clean GaAs(110) surface, N atom (in H3N2; bonded to 2 H and N, and to Ga of the surface) of the adsorbed product of the step N2H4 → NHNH2* + H* (N2H4 dissociates at a bond to H), coverage 0.74 per nm² | r2SCAN ΔSCF on r2SCAN+rVV10 geometries (remark: not checked against measurements; the product may have lower forms) | N 1s XPS chemical shift referenced to the N atom bonded to N and 2 H in the free N₂H₄ molecule -0.67 eV | ΔBE_initial-state(N 1s) vs. N bonded to 2 H and N in N₂H₄(g) 2.52 eV | ΔBE_final-state(N 1s) vs. N bonded to 2 H and N in N₂H₄(g) -3.19 eV
dehydrated amorphous SiO₂ surface exposing strained silicon atoms and bearing 1.4 free OH groups per square nanometer, N atom (bonded to 2 C and Hf, and to Si of the surface; one of 2 alike) of intact adsorbed HfCp(NMe2)3, coverage 0.69 per nm² | PBEsol ΔSCF on r2SCAN+rVV10 geometries (remark: not checked against measurements; one small patch, and a learned potential made the glass; the surface is metastable, as it has a lower form; partly dissociated, with a bond stretched by over 18%) | N 1s binding-energy shift relative to gas-phase HfCp(NMe2)3 (N bonded to 2 C and Hf), averaged over 3 atoms of this kind 1.96 eV
BN (#216), nearest-neighbor Be(B)–Si(B) pair, charge 0, atom: N with 2 B at 1.53 Å, 1 Si at 1.65 Å and 1 Be at 1.66 Å, 1.7 Å from the defect | r2SCAN ΔSCF (remark: such values missed their lab check) | N 1s XPS chemical shift relative to the defect-free host -0.51 eV | initial-state contribution to the N 1s core-level shift relative to the perfect crystal -0.68 eV | final-state contribution to the N 1s core-level shift relative to the perfect crystal 0.17 eV
GaN, nearest-neighbor Al(Ga)–Al(Ga) pair, charge 0, atom: N with 2 Al at 1.90 to 1.91 Å and 2 Ga at 1.96 Å, 1.9 Å from the defect | r2SCAN ΔSCF (remark: such values missed their lab check) | N 1s XPS chemical shift relative to the defect-free host -0.14 eV | initial-state contribution to the N 1s core-level shift relative to the perfect crystal -0.38 eV | final-state contribution to the N 1s core-level shift relative to the perfect crystal 0.24 eV
clean NiSi(010) slab (Miller indices referred to the Pnma cell with b shortest), N atom (bonded to 2 C and Ta, and to Si of the surface) of intact adsorbed Ta(NtBu)(NEt2)3, coverage 0.44 per nm² | r2SCAN ΔSCF on r2SCAN+rVV10 geometries (remark: not checked against measurements; the thin slab distorts; the surface is metastable, as it has a lower form) | core-level N 1s binding-energy shift (relative to N bonded to 2 C and Ta in gaseous Ta(NtBu)(NEt2)3, after adding the adsorbate-free surface's work function) 1.15 eV | initial-state part of the N 1s shift (relative to N bonded to 2 C and Ta in gaseous Ta(NtBu)(NEt2)3, after adding the adsorbate-free surface's work function) 3.05 eV | final-state (screening) part of the N 1s shift (relative to N bonded to 2 C and Ta in gaseous Ta(NtBu)(NEt2)3, after adding the adsorbate-free surface's work function) -1.90 eV
pristine rhodium (111) substrate, N atom (in C2H6N; bonded to 2 C, and to 2 Rh of the surface) of the adsorbed product of the step SiMe3* → SiMe2* + Me* (earlier: SiMe3(NMe2) dissociates at its bond to NMe2), coverage 1.01 per nm² | r2SCAN ΔSCF on r2SCAN+rVV10 geometries (remark: not checked against measurements; the product may have lower forms) | core-level N 1s binding-energy shift (relative to N bonded to 2 C and Si in gaseous SiMe3(NMe2), after adding the adsorbate-free surface's work function) -0.22 eV | initial-state contribution to ΔEB(N 1s), referred to the vacuum level by adding the adsorbate-free slab's work function, relative to the N site with one Si and 2 C neighbors in (CH3)3SiN(CH3)2(g) 3.29 eV | ΔBE_final(N 1s) (screening term, vs N bonded to 2 C and Si in gas-phase Me3SiNMe2, adsorbate-free surface WF added) -3.51 eV
hydroxylated monoclinic HfO₂(001) surface (7.6 bridging OH/nm²), N atom (bonded to 2 C and Hf; one of 2 alike) of intact adsorbed Hf(NMe2)4, coverage 0.95 per nm² | HSE06 ΔSCF on r2SCAN+rVV10 geometries (remark: not checked against measurements; at best metastable, as a reacted form is lower) | N 1s BE shift from N attached to 2 C and one Hf in TDMAHf vapor -0.28 eV
Si₃N₄ on (111)-oriented Si, N atom (bonded to 1 H at 1.02 Å and 2 Si at 1.67 to 1.72 Å; 5.7 Å from the defect's centre; 1.5 Å into the amorphous Si3N4 from the interface) at an N vacancy (charge -1; 1.2 Å into the amorphous Si3N4 from the interface) in a stack | PBEsol ΔSCF on HSE06 geometries (remark: atoms' shifts narrowly missed their lab check; one small model of the interface) | N 1s CLS vs. mean BE inside defect-free a-Si₃N₄ -0.17 eV | N 1s binding energy shift due to initial-state effects, relative to the line averaged over the interior of the amorphous Si₃N₄ before the defect is introduced -0.23 eV | core-hole relaxation contribution to the N 1s chemical shift vs. the defect-free a-Si₃N₄ interior average 0.06 eV
Si₃N₄ on the polar planes of GaN, N atom (bonded to 3 Si at 1.66 to 1.85 Å; 1.7 Å from the defect's centre; 3.6 Å into the amorphous Si3N4 from the interface at the N face (000-1) of GaN) at a Si dangling bond (backed by three N) (charge +1; 4.9 Å into the amorphous Si3N4 from the interface at the N face (000-1) of GaN) in a stack | PBEsol ΔSCF on HSE06 geometries (remark: atoms' shifts narrowly missed their lab check; one small model of the interface) | N 1s core-level shift (CLS) referenced to the same atom in the defect-free cell 1.04 eV | initial-state N 1s binding energy shift relative to the same atom in the defect-free structure 1.16 eV | final-state contribution to the N 1s core-level shift relative to the same atom without the defect -0.12 eV
bare Cu(111), N atom (bonded to 2 C and Si) of intact adsorbed SiMe(NMe2)3, coverage 1.14 per nm² | PBEsol ΔSCF on r2SCAN+rVV10 geometries (remark: not checked against measurements; the hole is probably overscreened in this small cell; a charge-transfer final state, so the main line may lie higher) | core-level N 1s binding-energy shift (relative to N bonded to 2 C and Si in gaseous SiMe(NMe2)3, after adding the adsorbate-free surface's work function) 1.06 eV
hydroxyl-terminated wurtzite ZnO(0001) with bridging OH at a surface density of 5.6 nm⁻², N atom (bonded to 2 C and Hf; one of 2 alike) of intact adsorbed HfCp(NMe2)3, coverage 0.92 per nm² | r2SCAN ΔSCF on r2SCAN+rVV10 geometries (remark: not checked against measurements; the slab has an unscreened polarization field; partly dissociated, with a bond stretched by over 18%; a bond of the surface opens) | N 1s binding-energy shift relative to gas-phase HfCp(NMe2)3 (N bonded to 2 C and Hf), averaged over 3 atoms of this kind -2.98 eV | initial-state part of the N 1s shift relative to N bonded to 2 C and Hf in gaseous HfCp(NMe2)3, a mean over 3 such atoms -2.03 eV | final-state contribution to the N 1s core-level shift vs. N bonded to 2 C and Hf in gas-phase HfCp(NMe2)3, averaged over 3 such atoms -0.95 eV
HfZrO₄ (#7), nearest-neighbor N(O)–Ta(Hf) pair, polar orthorhombic phase, Hf and Zr in alternate (001) planes, charge +2, on the O site with 2 Hf at 2.04 to 2.13 Å and 1 Zr at 2.17 Å, atom: N with 1 O at 1.55 Å, 1 Ta at 2.13 Å, 1 Hf at 2.18 Å and 1 Zr at 2.33 Å, part of the defect | PBEsol ΔSCF on r2SCAN geometries (remark: such values missed their lab check) | N 1s XPS chemical shift vs. N on the O site (q = -1) 2.98 eV
SiO₂/4H-SiC structure (polar faces) after nitridation, N atom (bonded to 3 Si at 1.80 to 1.81 Å; 3.2 Å from the defect's centre; 1.0 Å into the 4H-SiC from the interface at the C face (000-1) of 4H-SiC) at interstitial H (charge -1; 0.2 Å into the amorphous SiO2 from the interface at the C face (000-1) of 4H-SiC) in a stack | r2SCAN ΔSCF on HSE06 geometries (remark: atoms' shifts narrowly missed their lab check; one small model of the interface; atoms move off their sites) | N 1s core-level shift (CLS) referenced to the same atom in the defect-free cell -0.38 eV
(100)-oriented Si₀.₅Ge₀.₅ with a bare surface (tilted dimers, p(2×2) superstructure), N atom (bonded to 2 H and C, and to Si of the surface) of intact adsorbed aniline, coverage 0.82 per nm² | HSE06 ΔSCF on r2SCAN+rVV10 geometries (remark: not checked against measurements; one random arrangement of the alloy) | N 1s XPS chemical shift vs. N bonded to 2 H and C in gas-phase aniline (C6H5NH2) 1.10 eV
clean Cu₂O(111) surface, N atom (bonded to 2 H and C, and to Cu of the surface) of intact adsorbed aniline, coverage 0.81 per nm² | r2SCAN ΔSCF on r2SCAN+rVV10 geometries (remark: not checked against measurements; another termination may be more stable; the surface is metastable, as it has a lower form; includes a rearrangement of the slab) | N 1s XPS chemical shift vs. N bonded to 2 H and C in gas-phase aniline (C6H5NH2) 0.87 eV | initial-state part of the N 1s shift (relative to N bonded to 2 H and C in gaseous aniline) 2.72 eV | final-state (screening) part of the N 1s shift (relative to N bonded to 2 H and C in gaseous aniline) -1.85 eV
SiO₂ with an underlying Si₃N₄ layer, N atom (bonded to 1 N at 1.43 Å and 2 Si at 1.72 to 1.74 Å; 3.5 Å from the defect's centre; 3.0 Å into the amorphous Si3N4 from the interface) at interstitial O (charge 0; 0.5 Å into the amorphous Si3N4 from the interface) in a stack | PBEsol ΔSCF on HSE06 geometries (remark: atoms' shifts narrowly missed their lab check; one small model of the interface) | N 1s CLS vs. mean BE inside defect-free a-Si₃N₄ 1.03 eV | N 1s binding energy shift due to initial-state effects, relative to the line averaged over the interior of the amorphous Si₃N₄ before the defect is introduced 0.84 eV | core-hole relaxation contribution to the N 1s chemical shift vs. the defect-free a-Si₃N₄ interior average 0.19 eV
hydroxylated anatase TiO2(001), with 4.7 terminal OH per nm², N atom (bonded to H and 2 C) of intact adsorbed imidazole, coverage 0.78 per nm² | PBEsol ΔSCF on r2SCAN+rVV10 geometries (remark: not checked against measurements; the real surface's full reconstruction is left out) | core-level N 1s binding-energy shift (relative to N bonded to H and 2 C in gaseous imidazole) 0.28 eV
Si₃N₄ on the polar planes of Al₀.₂₅Ga₀.₇₅N, N atom (bonded to 4 Si at 1.69 to 1.85 Å; 4.3 Å from the defect's centre; 3.4 Å into the amorphous Si3N4 from the interface at the N face (000-1) of Al0.25Ga0.75N) at an N vacancy (charge +3; 0.8 Å into the Al0.25Ga0.75N from the interface at the N face (000-1) of Al0.25Ga0.75N) in a stack | PBEsol ΔSCF on HSE06 geometries (remark: atoms' shifts narrowly missed their lab check; one small model of the interface; includes this model's interface dipole) | N 1s core-level shift (CLS) from the mean binding energy inside the Al₀.₂₅Ga₀.₇₅N in the absence of the defect 1.71 eV | initial-state N 1s CLS vs. the mean line of the defect-free Al₀.₂₅Ga₀.₇₅N interior 0.97 eV | final-state contribution to the N 1s binding-energy shift relative to the mean line inside defect-free Al₀.₂₅Ga₀.₇₅N 0.74 eV
clean TiN(100) surface, N atom (bonded to 2 C and Ta; N-C 1.44 Å, N-Ta 2.06 Å) of intact adsorbed Ta(NMe2)5, coverage 0.86 per nm² | RPBE ΔSCF on r2SCAN+rVV10 geometries (remark: not checked against measurements; the hole is probably overscreened in this small cell; a charge-transfer final state, so the main line may lie higher) | core-level N 1s binding-energy shift (relative to N bonded to 2 C and Ta in gaseous Ta(NMe2)5, a mean over 5 such atoms, after adding the adsorbate-free surface's work function) -1.86 eV
fully strained Al₀.₂₅Ga₀.₇₅N on (0001) GaN, N atom (bonded to 1 Al at 1.90 Å and 3 Ga at 1.95 to 2.00 Å; 3.1 Å from the defect's centre; 6.1 Å into the Al0.25Ga0.75N from the interface at the Ga face (0001) of GaN) at an N vacancy (charge 0; spin moment 1 μB; 6.1 Å into the Al0.25Ga0.75N from the interface at the Ga face (0001) of GaN) in a stack | HSE06 ΔSCF (remark: atoms' shifts narrowly missed their lab check; one small model of the interface; the alloy is an ordered stand-in; the mean of any spin-split line) | N 1s core-level shift (CLS) referenced to the same atom in the defect-free cell 0.00 eV
SiO₂ film on the GaN(1-100) substrate, N atom (bonded to 1 Si at 1.76 Å and 3 Ga at 1.92 to 2.02 Å; 2.0 Å from the defect's centre; 0.9 Å into the GaN from the interface) at a Ga dangling bond (backed by three N) (charge 0; spin moment 1 μB; 0.6 Å into the GaN from the interface) in a stack | PBEsol ΔSCF on HSE06 geometries (remark: atoms' shifts narrowly missed their lab check; one small model of the interface; the mean of any spin-split line) | N 1s core-level shift (CLS) referenced to the same atom in the defect-free cell -0.06 eV
SiO2 on the polar faces of Al0.25Ga0.75N, N atom (bonded to 1 Si at 1.80 Å and 3 Ga at 2.00 to 2.02 Å; 3.3 Å from the defect's centre; 0.5 Å into the Al0.25Ga0.75N from the interface at the N face (000-1) of Al0.25Ga0.75N) at an N dangling bond (backed by two Al and one Ga) with O in place of the N (charge 0; 1.0 Å into the Al0.25Ga0.75N from the interface at the N face (000-1) of Al0.25Ga0.75N) in a stack | HSE06 ΔSCF (remark: atoms' shifts narrowly missed their lab check; one small model of the interface) | N 1s core-level shift (CLS) referenced to the same atom in the defect-free cell 0.13 eV
bare TiSi₂ (001) substrate (C54 phase), N atom (bonded to 2 H and C, and to Ti of the surface) of intact adsorbed MeNH2, coverage 0.64 per nm² | PBEsol ΔSCF on r2SCAN+rVV10 geometries (remark: not checked against measurements; the thin slab distorts; the surface is metastable, as it has a lower form) | core-level N 1s binding-energy shift (relative to N bonded to 2 H and C in gaseous MeNH2, after adding the adsorbate-free surface's work function) -0.72 eV
O-precovered Ru(0001) (0.25 ML, hcp sites, 2×2), N atom (bonded to 2 C and Zr, and to Ru of the surface) of intact adsorbed ZrCp(NMe2)3, coverage 0.99 per nm² | r2SCAN ΔSCF on r2SCAN+rVV10 geometries (remark: not checked against measurements) | core-level N 1s binding-energy shift (relative to N bonded to 2 C and Zr in gaseous ZrCp(NMe2)3, a mean over 3 such atoms, after adding the adsorbate-free surface's work function) 0.37 eV | initial-state part of the N 1s shift (relative to N bonded to 2 C and Zr in gaseous ZrCp(NMe2)3, a mean over 3 such atoms, after adding the adsorbate-free surface's work function) 2.67 eV | final-state (screening) part of the N 1s shift (relative to N bonded to 2 C and Zr in gaseous ZrCp(NMe2)3, a mean over 3 such atoms, after adding the adsorbate-free surface's work function) -2.30 eV
beta-Ga₂O₃ (#12), nearest-neighbor N(O)–S(O) pair, charge -1, on the O site with 4 Ga at 1.87 to 2.07 Å and the O site with 3 Ga at 1.84 to 1.94 Å, atom: N with 4 Ga at 1.85 to 1.99 Å, part of the defect | r2SCAN ΔSCF (remark: such values missed their lab check) | N 1s XPS chemical shift vs. N on the O site (q = -1) 0.03 eV | initial-state term of ΔEB(N 1s) (reference: N on the O site, defect charge -1) 0.11 eV | core-hole screening contribution to the N 1s binding-energy shift with respect to substitutional N_O with charge -1 -0.08 eV
Al₂SiO₅ film on the GaN(0001) substrate, N atom (bonded to 1 Ge at 1.81 Å and 3 Ga at 1.98 to 2.13 Å; bonded to the added Ge; 1.5 Å into the GaN from the interface at the Ga face (0001) of GaN) at a Ga dangling bond (backed by three N) with Ge in place of the Ga (charge +2; 1.3 Å into the GaN from the interface at the Ga face (0001) of GaN) in a stack | PBEsol ΔSCF on HSE06 geometries (remark: atoms' shifts narrowly missed their lab check; one small model of the interface) | N 1s core-level shift (CLS) from the mean binding energy inside the GaN in the absence of the defect 1.83 eV | initial-state N 1s CLS vs. the mean line of the defect-free GaN interior 1.93 eV | final-state contribution to the N 1s binding-energy shift relative to the mean line inside defect-free GaN -0.10 eV
pristine iridium (111) substrate, N atom (bonded to 2 C and W, and to Ir of the surface; one of 2 alike) of intact adsorbed W(NtBu)2(NMe2)2, coverage 0.63 per nm² | r2SCAN ΔSCF on r2SCAN+rVV10 geometries (remark: not checked against measurements) | core-level N 1s binding-energy shift (relative to N bonded to 2 C and W in gaseous W(NtBu)2(NMe2)2, after adding the adsorbate-free surface's work function) 0.53 eV | initial-state part of the N 1s shift (relative to N bonded to 2 C and W in gaseous W(NtBu)2(NMe2)2, after adding the adsorbate-free surface's work function) 2.72 eV | final-state (screening) part of the N 1s shift (relative to N bonded to 2 C and W in gaseous W(NtBu)2(NMe2)2, after adding the adsorbate-free surface's work function) -2.19 eV
amorphous Ta₂O₅ surface at a coverage of 4.7 OH per nm², N atom (in C6H18N3Zr; bonded to 2 C and Zr; accepting an H bond from O; one of 3 alike) of the adsorbed product of the step O-H* + Zr(NMe2)4 → O-Zr(NMe2)3* + HNMe2, coverage 0.79 per nm² | r2SCAN ΔSCF on r2SCAN+rVV10 geometries (remark: not checked against measurements; one small patch, and a learned potential made the glass; the surface is metastable, as it has a lower form; the product may have lower forms) | ΔBE(N 1s) relative to N bound to 2 C and Zr in Zr(NMe2)4(g) -0.28 eV | N 1s core-level shift in the initial-state approximation, referenced to N with 2 C and one Zr as bonded neighbors in gaseous Zr[N(CH3)2]4 0.64 eV | ΔEFS, final-state part of the N 1s CLS referenced to N bound to 2 C and Zr in gaseous Zr(N(CH3)2)4 -0.92 eV
hydroxylated monoclinic ZrO2(-111), with 4.5 bridging OH per nm², N atom (bonded to 2 C and Zr, and to Zr of the surface; one of 2 alike) of intact adsorbed Zr(NEtMe)4, coverage 0.75 per nm² | HSE06 ΔSCF on r2SCAN+rVV10 geometries (remark: not checked against measurements; a bond of the surface opens) | N 1s binding energy shift relative to N bonded to 2 C and Zr in gas-phase TEMAZ -0.40 eV
gaseous ethylamine (EtNH2), N atom (bonded to 2 H and C), isolated molecule | all-electron r2SCAN ΔSCF on r2SCAN+rVV10 geometries | N 1s binding energy shift relative to N bonded to 3 H in gas-phase NH₃ -0.65 eV
a-Al₂O₃ with F coverage of 7.2 nm⁻², N atom (bonded to 2 C and Si, and to Al of the surface; N-C 1.49 Å, N-Si 1.79 Å, N-surface Al 2.22 Å) of intact adsorbed SiMe2(NMe2)2, coverage 0.90 per nm² | PBEsol ΔSCF on r2SCAN+rVV10 geometries (remark: not checked against measurements; one small patch, and a learned potential made the glass; the surface is metastable, as it has a lower form) | ΔBE(N 1s) relative to N bonded to 2 C and 1 Si in Me2Si(NMe2)2(g) 2.54 eV
bare RuAl(110), N atom (in C8H24N4Ta; bonded to 2 C and Ta; N-C 1.45 to 1.46 Å, N-Ta 2.01 Å) of reacted Ta(NMe2)5 (split into C8H24N4Ta (on Al and Ru), C2H5N (on Al and Ru) and H (on Ru)), coverage 1.00 per nm² | PBEsol ΔSCF on r2SCAN+rVV10 geometries (remark: not checked against measurements; other products may be lower) | core-level N 1s binding-energy shift (relative to N bonded to 2 C and Ta in gaseous Ta(NMe2)5, a mean over 5 such atoms, after adding the adsorbate-free surface's work function) 0.29 eV